Calculated properties

We ran r2SCAN+rVV10 on monolayer GaS on a polar monolayer of α-In2Se3-type Ga2S3 (1×1 on 1×1 cells, the polar layer strained to fit) (remark: not checked against measurements) and found that its biaxial strain of the α-In2Se3-type Ga2S3 layer is -0.46 %, its magnitude of the electrostatic potential step across a lone α-In2Se3-type Ga2S3 layer on this lattice is 1.611 V and its in-plane biaxial strain of the GaS layer is 0.00 %.